First-principles data

Q: What does a collision-limit estimate on PBE0-D3(BJ) with Lindemann falloff give for the gas-phase reaction SiCl3OCH(CH2N(CH3)2)(CH3) → SiCl3OCH(CH2NCH3)(CH3) + CH3 (remark: not checked against measurements)?
A: The decadic logarithm of the maximum rate coefficient in s⁻¹ at 300 °C in 100 Pa of N$_{2}$ is -8.5.

Task: estimate the PBEsol on HSE06 geometries result for a titanium-on-silicon substitution (Ti$_\text{Si}$) in 4H-SiC (4H polytype, charge -1, spin 1/2, on the quasi-cubic site of Si, about C1 symmetry, nucleus: Si with 4 C at 1.83 to 1.90 Å, 3.13 Å from the atom with the most spin) (remark: not fully relaxed; sensitive to the k-mesh).
Answer: atomic spin population (Voronoi partitioning) 0.008 electrons

Q: What does r²SCAN+rVV10//rev-vdW-DF2 give for atomic Cl adsorbed on Mo/N-terminated β-Mo2N(001) (remark: the same calculation in rev-vdW-DF2 missed its lab check)?
A: The adsorption energy, with more negative values meaning stronger binding is -4.39 eV and the reaction energy of formation from gaseous HCl and gaseous H$_{2}$ is -2.12 eV.

Task: estimate the ωB97M-V//ωB97X-D3(BJ) result for the gas-phase reaction Ru(cyclo[CHCHCHCHN])(EtCp) + SiH(NH2)3 → RuH(cyclo[CHCHCHCHN]) + Si(NH2)3(cyclo[C(CH2CH3)CHCHCHCH]) (second reactant: a molecular model of a hydride on nitride; surface modeled: silicon nitride) (remark: not checked against measurements; the saddle lies below the separated products; another of the model's groups binds in the highest saddle, which may lie too low).
Answer: enthalpic barrier at 298 K from infinitely separated reactants along the singlet reaction path 210.9 kJ mol⁻¹